Q: What does MACE-MPA-0 (machine-learned potential) give for monoclinic In₂GaAlO₆ [Cm] (+0.75% [010] uniaxial strain)?
A: The strain energy is 0.379 meV/atom and the stress along the uniaxial loading direction (positive for tension) is 1.315 GPa.

Q: What does PBE+D3(BJ) give for cinnabar-type mercuric oxide (+1.5% [1-100] uniaxial strain) (remark: doubtful)?
A: The static dielectric constant is 12.0.
In the lab, unstrained HgO (Pnma) shows a static permittivity of 12.6 (298 K, red form, at 100 kHz).

Q: What does DFT (r2SCAN) give for hexagonal Y₂MoN₂O₂ [P-6m2] (external pressure of 2.5 GPa)?
A: The N(E) within ~0.2 eV of E_F is 0.168 states/eV per atom and the largest on-site spin moment is 0.631 μB.

Task: estimate the DFT (r2SCAN) result for monoclinic La₂TaSbO₈ [Cm] (+1% isotropic strain within the (010) plane).
Answer: conduction-band effective mass 1.40 mₑ

Task: estimate the DFT-PBEsol result for β-mercury sulfide.
Answer: Debye temperature from elastic constants 165.4 K
Experiment gives HgS (phase not stated) a Debye temperature of 152 K (calorimetric, extrapolated to 0 K).

Q: What does DFT (r2SCAN) give for CdAs [Pbca]?
A: The calculated E_gap is 0.48 eV.

Q: What does DFT (LDA) give for cubic Ag₂Y [Fd-3m]?
A: The N(E) within ~0.2 eV of E_F is 0.870 states/eV per atom.

Q: What does revPBE give for orthorhombic LiMg₁₄Hf [Amm2] (remark: doubtful: it includes the strain energy of another functional's geometry)?
A: The formation enthalpy is 0.05 eV per atom.